Within rev-vdW-DF2, the band of the antisymmetric deformation of CH3 bonded to N (mixed with the umbrella of CH3 bonded to N; 12 modes per cell) at the reacting site after the step B-O-H* + Hf(NMe2)4 → B-O-Hf(NMe2)3* + HNMe2 (earlier: BCl3 binds at O-H and loses Cl as HCl, then H2O replaces the grafted group's Cl with OH, releasing HCl (twice)) on α-cristobalite SiO2(101) with 4.9 single silanols per nm² (1.6 nm² cell) (remark: not checked against measurements; the product may have lower forms) is found to have an IIR per cell (E ⊥ surface) of 23 km/mol.